Within DFT (LDA), Hf<sub>2</sub>S [P6<sub>3</sub>/mmc, No. 194] ((10-10) plane strained biaxially by -2.4%) is found to have a DOS near E<sub>F</sub> (about ±0.2 eV) of 0.362 states/eV per atom, an energy relative to the unstrained structure of 18.12 meV/atom and a mean in-plane stress (negative in compression) of -6.565 GPa.
Within rSCAN, PtTa<sub>7</sub> [I4/mmm, No. 139] (-0.5% [100] uniaxial strain) is found to have a DOS near E<sub>F</sub> (about ±0.2 eV) of 0.677 states/eV per atom.
Pt<sub>3</sub>Re [I4/mmm, No. 139] was studied in HISS, where its DOS near E<sub>F</sub> (about ±0.2 eV) equals 0.459 states/eV per atom, its Fermi-surface average of v<sub>F</sub> equals 7.443 10⁵ m/s, its Voigt–Reuss–Hill shear modulus equals 164.0 GPa, its Young's modulus E in the Hill approximation equals 424.9 GPa, its elastic constant C<sub>11</sub> equals 499.8 GPa and its elastic constant C<sub>12</sub> equals 284.2 GPa.
Within DFT (r2SCAN), Ga<sub>3</sub>NAs<sub>2</sub> [P3m1, No. 156] (biaxially strained by +2.4% in the (10-10) plane, cell otherwise fixed) is found to have a DOS near E<sub>F</sub> (about ±0.2 eV) of 0.086 states/eV per atom, an energy relative to the unstrained structure of 13.03 meV/atom and a mean in-plane stress (negative in compression) of 4.355 GPa.
Within hybrid DFT (HSE06), RhPt<sub>2</sub> [P-3m1, No. 164] is found to have a DOS near E<sub>F</sub> (about ±0.2 eV) of 1.319 states/eV per atom and a Fermi-surface average of v<sub>F</sub> of 4.488 10⁵ m/s.
Within r2SCAN+D3(BJ)-ATM, RhIrTi<sub>2</sub> [Fm-3m, No. 225] is found to have a DOS near E<sub>F</sub> (about ±0.2 eV) of 1.256 states/eV per atom and a Fermi-surface average of v<sub>F</sub> of 3.411 10⁵ m/s.
ZnNi<sub>3</sub> [Pm-3m, No. 221] was studied in LDA (VWN), where its DOS near E<sub>F</sub> (about ±0.2 eV) equals 1.204 states/eV per atom, its Fermi-surface average of v<sub>F</sub> equals 2.222 10⁵ m/s, its spin polarization ratio near the Fermi energy equals -30.21 % and its largest on-site spin moment equals 0.384 μB.
Within DFT-PBEsol, Sn<sub>5</sub>Ge<sub>2</sub>Si<sub>3</sub> [R3m, No. 160] is found to have a DOS near E<sub>F</sub> (about ±0.2 eV) of 0.190 states/eV per atom, a Voigt–Reuss–Hill shear modulus of 26.05 GPa, a Young's modulus E in the Hill approximation of 67.21 GPa, an elastic constant C<sub>11</sub> of 84.31 GPa, an elastic constant C<sub>12</sub> of 37.49 GPa and an elastic constant C<sub>13</sub> of 31.84 GPa.
InBi [P4/nmm] (+2.25% shear strain between [100] and [001]) was studied in HSEsol (remark: doubtful), where its DOS near E<sub>F</sub> (about ±0.2 eV) equals 0.199 states/eV per atom.
Within hybrid DFT (HSE06), Mo<sub>2</sub>VHf<sub>2</sub> [R-3m, No. 166] (+3.6% [11-20] uniaxial strain) is found to have a DOS near E<sub>F</sub> (about ±0.2 eV) of 0.723 states/eV per atom, an energy relative to the unstrained structure of 6.331 meV/atom and a stress along the uniaxial loading direction (positive for tension) of 3.027 GPa.
Within DFT-PBEsol, Pd<sub>2</sub>CoFe<sub>3</sub> [P4/mmm, No. 123] is found to have a DOS near E<sub>F</sub> (about ±0.2 eV) of 0.898 states/eV per atom, a spin polarization ratio near the Fermi energy of -68.03 %, a Voigt–Reuss–Hill shear modulus of 83.65 GPa, a Young's modulus E in the Hill approximation of 220.2 GPa, an elastic constant C<sub>11</sub> of 321.5 GPa and an elastic constant C<sub>12</sub> of 94.40 GPa.
Al<sub>3</sub>Cu<sub>2</sub>NiZrY<sub>2</sub> [Amm2, No. 38] was studied in r2SCAN+rVV10, where its DOS near E<sub>F</sub> (about ±0.2 eV) equals 0.720 states/eV per atom.